DFT results

Calculations on a Hf atom (in C6H15HfN2; bonded to 2 N and C, and to 2 O of the surface) of the adsorbed product of the step O-Hf(NEtMe)3* → O-Hf(NEtMe)(NMeCHMe)* + HNEtMe (earlier: Hf(NEtMe)4 binds at O-H and loses NEtMe as HNEtMe) on hydroxylated m-HfO<sub>2</sub>(-111) with terminal and bridging OH coverages of 2.3 and 2.3 nm⁻² (areal coverage of 0.76 per square nanometer) with HSE06 ΔSCF on r2SCAN+rVV10 geometries (remark: its lab check passed, but had no case like this; its calibration, in a metal, may not carry over; the product may have lower forms; less sure for a transition metal in a compound) yield a Hf 4f7/2 core-level binding energy (CLBE, from the surface's pre-adsorption vacuum level, aligned to one measured peak) of 20.38 eV.

With r2SCAN ΔSCF on r2SCAN+rVV10 geometries, we obtain for a Hf atom (in Cl3H2HfO3Zr; bonded to 3 O, and to 2 O of the surface) of the adsorbed product of the step Hf-O-H* + ZrCl4 → Hf-O-ZrCl3* + HCl (earlier: HfCl4 binds at O-H and loses Cl as HCl, then H2O replaces the grafted group's Cl with OH, releasing HCl (three times)) on α-cristobalite SiO<sub>2</sub>(101) slab with single (Q3) silanols at a coverage of 4.9 nm⁻² (areal coverage of 0.61 per square nanometer) (remark: its lab check passed, but had no case like this; its calibration, in a metal, may not carry over; the product may have lower forms; less sure for a transition metal in a compound) a Hf 4f7/2 core-level binding energy (CLBE, from the surface's pre-adsorption vacuum level, aligned to one measured peak) of 23.12 eV.